Calculated properties

Q: What does PET-OMat-S+D3(BJ) (machine-learned potential) give for Bi3Sb3Se4Te5 [Cm]?
A: The ΔE_f is -0.23 eV/atom.

Task: estimate the PET-MAD-S 1.6+D3(BJ) (machine-learned potential) result for ZrGe2SiO8 [Cmmm].
Answer: atomic volume 9.7 A^3/atom

Q: What does SCAN give for L12 FePd3?
A: The magnetic moment per atom is 1.11 μB/atom.
Experiment gives it a saturation moment per atom of 1 μB (Cu3Au type, approximate value).

Task: estimate the PBEsol result for TiVSi2 [Cmmm].
Answer: atomic volume 13.4 A^3/atom

Task: estimate the PBE+rVV10L result for NbBiO4 [Cmmm].
Answer: theoretical energy band gap 1.27 eV
In the lab, NbBiO4 (phase not stated) shows a band gap of 3.5 eV.

Task: estimate the PBEsol result for ZrSiC2 [P6_3mc].
Answer: m_e* 0.45 m_0

Task: estimate the PBE result for AuSrSi3 [I4mm].
Answer: atomic volume 19.7 A^3/atom

Q: What does MACE-MPA-0+D3(BJ) (machine-learned potential) give for NiPtK4H4 [P4/mmm] (-2% axial strain in the [110] direction) (remark: without LO-TO splitting)?
A: The highest phonon wavenumber at q = 0 (without LO–TO splitting) is 1956 cm^-1.